compound  space group  method  modulus of rigidity [GPa]  tensile modulus [GPa]  Poisson's ratio (μ)  crystallographic density D$_x$ [g/cc]  bulk modulus [GPa]  elastic anisotropy (universal index)
SnSc$_4$SbN  Cmcm  r2SCAN meta-GGA  49.1  125  0.27  5.08  91.6  0.97
In$_2$ScFeO$_6$  R3  r²SCAN+U  77.2  203  0.32  6.00  182  0.14
AgScGe$_2$  P4/mmm  r2SCAN meta-GGA  23.9  66.0  0.38  6.94  91.7  1.4
ThB$_{12}$  Fm-3m  r2SCAN meta-GGA  220  502  0.14  5.48  235  0.09
AgPrAs$_2$  Pnma  r2SCAN meta-GGA  45.3  114  0.26  7.43  79.0  0.16
PdIrLaGe$_2$  P4/nmm  r2SCAN meta-GGA  35.1  97.1  0.38  10.1  137  1.4
SrMn$_2$P$_4$O$_{14}$  P-1  r²SCAN+U  41.3  104  0.26  3.52  67.6  1.1
monoclinic trirutile Ta$_2$CrO$_6$  -  r²SCAN+U  82.3  213  0.29  8.10  169  0.81
EuRbAsS$_3$  P2$_1$/c  r²SCAN+rVV10  13.5  34.7  0.29  4.32  26.2  0.85
ordered Sr$_{1.5}$Ca$_{0.5}$Sb  Immm  r²SCAN+rVV10  25.0  59.7  0.19  4.23  31.8  0.19
Sr7Au3  P63mc  r2SCAN meta-GGA  7.9  21.3  0.34  5.19  22.8  0.10
Ru$_7$W  P-6m2  r2SCAN meta-GGA  198  496  0.25  13.4  336  0.02